Calculated properties

## TaWGe2Si2, (100) film, about 8 Å thick (on the ordered crystal's own axes), with Sn for the outermost Ge
DFT-PBE results
density of states N(E) averaged over approximately EF ± 0.2 eV: 0.578 states/eV per atom

## Au, (001) film, about 12 Å thick, with Ta for the outermost Au
DFT-r2SCAN results
density of states N(E) averaged over approximately EF ± 0.2 eV: 1.156 states/eV per atom